DFT results

cubic TaC (Fm-3m), isolated 1.79 nm thick (100) slab, 8 atomic layers, 300 K, current along [011] by r2SCAN meta-GGA (remark: not checked against measurements) => ballistic conductance per width 24.1 G₀/nm, ballistic conductance per cross-sectional area 1.04 ×10¹⁵ S/m², ratio to the bulk's ballistic conductance per area 0.971, ratio to the bulk's conductivity (at the same constant relaxation time) 0.844
cubic AuAl2 (Fm-3m), isolated 1.04 nm thick (111) slab, 9 atomic layers, both faces Al-terminated and cut 0.87 Å above the next Au layer, 300 K, current along [1-21] by PBEsol on rescaled r2SCAN geometries (remark: not checked against measurements) => ballistic conductance per width (Fermi level shifted by -0.2 eV) 10.1 G₀/nm, ballistic conductance per width (Fermi level shifted by -0.1 eV) 9.24 G₀/nm, ballistic conductance per width (Fermi level shifted by +0.1 eV) 9.19 G₀/nm, ballistic conductance per width (Fermi level shifted by +0.2 eV) 7.81 G₀/nm
PdSi (Pnma), free-standing 0.17 nm thick (010) film, 1 atomic layer, 300 K, current along [001] by r2SCAN meta-GGA (remark: not checked against measurements; as cut, the layer is separate chains rather than a bonded sheet; partly reconstructed from the ideal cut) => ballistic conductance per width 1.87 G₀/nm, ballistic conductance per cross-sectional area 0.842 ×10¹⁵ S/m², ratio to the bulk's ballistic conductance per area 1.84, ratio to the bulk's conductivity (at the same constant relaxation time) 0.846
hexagonal WC (P-6m2), isolated 0.71 nm thick (0001) slab, 5 atomic layers, both faces W-terminated, with 6.8 Cl atoms/nm² adsorbed in an ordered layer on the top face, 300 K, current along [1-100] by PBEsol on rescaled r2SCAN geometries (remark: not checked against measurements; the adsorbed atoms are so close that they probably repel and overlap) => ballistic conductance per width (Fermi level shifted by -0.2 eV) 4.58 G₀/nm, ballistic conductance per width (Fermi level shifted by -0.1 eV) 5.07 G₀/nm, ballistic conductance per width (Fermi level shifted by +0.1 eV) 5.43 G₀/nm, ballistic conductance per width (Fermi level shifted by +0.2 eV) 5.45 G₀/nm